{"compound": "L12 Ni3Ge", "system": "at 6 GPa", "method": "PBEsol", "lowest zone-centre optic mode frequency (negative when imaginary) [cm⁻¹]": 183.2}
{"compound": "cubic RhRuZn2", "space_group": "Fm-3m, No. 225", "method": "PBE", "lowest zone-centre optic mode frequency (negative when imaginary) [cm⁻¹]": 134.6}
{"compound": "tetragonal RuPdGe", "space_group": "P4/nmm, No. 129", "method": "SevenNet-0 (machine-learned potential)", "lowest zone-centre optic mode frequency (negative when imaginary) [cm⁻¹]": 44.03}
{"compound": "trigonal In3P2As", "space_group": "P3m1, No. 156", "method": "GFN1-xTB (tight binding)", "lowest zone-centre optic mode frequency (negative when imaginary) [cm⁻¹]": 29.39}
{"compound": "WMoTe4", "system": "sheet", "method": "PBEsol", "lowest zone-centre optic mode frequency (negative when imaginary) [cm⁻¹]": 74.36}
{"compound": "CdHfSi2O7", "space_group": "C2", "method": "MACE-MPA-0 (machine-learned potential)", "lowest zone-centre optic mode frequency (negative when imaginary) [cm⁻¹]": 17.78}
{"compound": "hexagonal HfMn6Sn4Ge2", "space_group": "P6/mmm, No. 191", "method": "PET-OMat-S (machine-learned potential)", "lowest zone-centre optic mode frequency (negative when imaginary) [cm⁻¹]": 49.86}
{"compound": "trigonal In2GaN3", "space_group": "P-3m1, No. 164", "system": "+1.5% biaxial strain in the (10-10) plane", "method": "PET-OMAD-S (machine-learned potential)", "lowest zone-centre optic mode frequency (negative when imaginary) [cm⁻¹]": -43.69}
{"compound": "GaAlAs2", "space_group": "P3m1", "system": "-2.4% biaxial strain in the (0001) plane", "method": "PBE+D3(BJ)", "lowest zone-centre optic mode frequency (negative when imaginary) [cm⁻¹]": 58.07}
{"compound": "InN", "space_group": "F-43m", "system": "+3% biaxial strain in the (111) plane", "method": "PBEsol", "lowest zone-centre optic mode frequency (negative when imaginary) [cm⁻¹]": 416.4}
{"compound": "2H-SiGe", "system": "-1% uniaxial strain along [1-100]", "method": "PET-MAD-S 1.6 (machine-learned potential)", "lowest zone-centre optic mode frequency (negative when imaginary) [cm⁻¹]": 81.25}
{"compound": "hexagonal CaZrAg2Pb2", "space_group": "P-62m, No. 189", "method": "PET-MAD-S 1.6 (machine-learned potential)", "lowest zone-centre optic mode frequency (negative when imaginary) [cm⁻¹]": 27.08}
{"compound": "hcp Ag", "space_group": "P63/mmc", "system": "-1.2% biaxial strain in the (0001) plane", "method": "r2SCAN", "lowest zone-centre optic mode frequency (negative when imaginary) [cm⁻¹]": 64.22}
{"compound": "GaAlCO", "space_group": "P3m1", "system": "+2.4% uniaxial strain along [0001]", "method": "PBEsol", "lowest zone-centre optic mode frequency (negative when imaginary) [cm⁻¹]": 150.3}
{"compound": "CsRbLi4Br6", "space_group": "C2/m", "method": "PET-OMAD-S (machine-learned potential)", "lowest zone-centre optic mode frequency (negative when imaginary) [cm⁻¹]": 30.96}
{"compound": "NaCl-type tin antimonide", "system": "+2.4% biaxial strain in the (001) plane", "method": "PBE+D3(BJ)", "lowest zone-centre optic mode frequency (negative when imaginary) [cm⁻¹]": 47.84}